{"formula": "tetragonal SnPbS2", "sg": "P4/mmm, No. 123", "case": "+4.5% shear, axes [110] and [001]", "xc": "revPBE", "energy relative to the unstrained structure [meV atom⁻¹]": 3.385, "σ_shear [GPa]": 0.897}
{"formula": "trigonal Pb3GeSn2", "sg": "P3m1, No. 156", "case": "4 GPa", "xc": "DFT (PBE)", "mean atomic volume [Å³ per atom]": 34}
{"formula": "orthorhombic ordered VW0.5Mo0.5S4", "sg": "Pmm2, No. 25", "case": "-1.5% (010) biaxial strain", "xc": "PBE+D3(BJ)", "mean atomic volume [Å³ per atom]": 16}
{"formula": "HfMoN2", "sg": "P-6m2", "xc": "DFT-LDA", "mean atomic volume [Å³ per atom]": 11}